Computed values

NiPd3Co2 (P3m1) was studied in PET-OMat-S (machine-learned potential) (remark: without LO-TO splitting), where its highest-frequency Γ mode without LO–TO splitting equals 287 1/cm.
Al2Ta3 (P4/mbm) was studied in PET-OMAD-S (machine-learned potential) (remark: without LO-TO splitting), where its highest-frequency Γ mode without LO–TO splitting equals 486 1/cm.
HgK2SeTe (P2_1/m) was studied in MACE-MPA-0 (machine-learned potential) (remark: without LO-TO splitting), where its highest-frequency Γ mode without LO–TO splitting equals 189 1/cm.
Mo6W5V (Immm) was studied in GGA-PBEsol (remark: without LO-TO splitting), where its highest-frequency Γ mode without LO–TO splitting equals 265 1/cm.
Within GGA-PBEsol, In5P3Sb2 (C2) (remark: without LO-TO splitting) is found to have a highest-frequency Γ mode without LO–TO splitting of 317 1/cm.
Within GGA-PBEsol, Ni2Co3 (R-3m) (remark: without LO-TO splitting) is found to have a highest-frequency Γ mode without LO–TO splitting of 299 1/cm.
Within GGA-PBEsol, Tl5F3Br2 (C2/m) (remark: without LO-TO splitting) is found to have a highest-frequency Γ mode without LO–TO splitting of 218 1/cm.
Within GGA-PBEsol, GaCo4Sc5 (P4/mmm) (remark: without LO-TO splitting) is found to have a highest-frequency Γ mode without LO–TO splitting of 316 1/cm.
PtTi2 (I4/mmm) was studied in PET-MAD-S 1.6 (machine-learned potential) (remark: without LO-TO splitting), where its highest-frequency Γ mode without LO–TO splitting equals 338 1/cm.
MoV3 (Cmcm) was studied in GGA-PBEsol (remark: without LO-TO splitting), where its highest-frequency Γ mode without LO–TO splitting equals 294 1/cm.
NiMoTi4 (P4/mmm) was studied in EAM (force field) (remark: without LO-TO splitting), where its highest-frequency Γ mode without LO–TO splitting equals 280 1/cm.
ZrKSe2F (P2_1/m) was studied in SevenNet-l3i5+D3(BJ) (machine-learned potential) (remark: without LO-TO splitting), where its highest-frequency Γ mode without LO–TO splitting equals 526 1/cm.
Within GGA-PBEsol, TaPtCuZn (F-43m) (remark: without LO-TO splitting) is found to have a highest-frequency Γ mode without LO–TO splitting of 175 1/cm.
CoAgCu2 (R3m) was studied in EAM (force field) (remark: without LO-TO splitting), where its highest-frequency Γ mode without LO–TO splitting equals 260 1/cm.
Within PET-OMat-S (machine-learned potential), Ga2AlNP2 (I-4m2) (remark: without LO-TO splitting) is found to have a highest-frequency Γ mode without LO–TO splitting of 501 1/cm.
Within MACE-MPA-0 (machine-learned potential), In2MgP2 (P6_3/mmc) (remark: without LO-TO splitting) is found to have a highest-frequency Γ mode without LO–TO splitting of 255 1/cm.